Calculated properties

r²SCAN gives Hf$_2$MgSc$_8$ [C2/m] a formation energy from the elements of 0.06 eV/atom. r²SCAN gives AsCaPPd$_2$ [I4mm] a formation energy from the elements of -0.85 eV/atom.